Simulation summary

AlN(10-10) passivated with one NH2 group on every outermost Al and one H atom on every outermost N, band of the antisymmetric N-C stretch of CH3 bonded to N (mixed with the skeletal bend at Hf bonded to five N; 2 modes per cell) at the reacting site after the step N-H* + Hf(NMe2)4 → N-Hf(NMe2)3* + HNMe2, A_cell = 0.9 nm² by DFT (PBEsol) (remark: not checked against measurements; the product may have lower forms; rough, from few k-points) → infrared intensity (per cell, summed over both in-plane directions) 81 km/mol
bare m-HfO2(-111), band of the antisymmetric deformation of CH3 bonded to N (mixed with the umbrella of CH3 bonded to N; the higher in wavenumber of 2 such; 2 modes per cell) at the reacting site after the step SiMe3(NMe2) → SiMe3* + NMe2*, A_cell = 1.3 nm² by DFT (PBEsol) (remark: not checked against measurements; the product may have lower forms; rough, from few k-points) → infrared intensity (per cell, summed over both in-plane directions) 13 km/mol
Si(110) slab with H atoms on the remaining surface sites, band of the antisymmetric deformation of SiH3 bonded to Ge (4 modes per cell) at the reacting site after the step Si2H6(g) → SiH3* + SiH3* (at two bonded surface atoms (bare Ge and bare Ge)), A_cell = 1.3 nm² by DFT (PBEsol) (remark: not checked against measurements; the product may have lower forms; rough, from few k-points) → infrared intensity (per cell, summed over both in-plane directions) 320 km/mol
H-covered Ge(001)-2×1, with its top layer of Si, band of the twist of SiH2 bonded to two Ge (2 modes per cell) at the reacting site before the step H* + H* → H2(g) (with both atoms from the first of two neighbouring top atoms that aren't dimerised (SiH-H and SiH-H); each site atom also has an outer H), 2.6 nm² cell by rev-vdW-DF2 (remark: not checked against measurements) → infrared intensity (per cell, field normal to the surface) 0.0 km/mol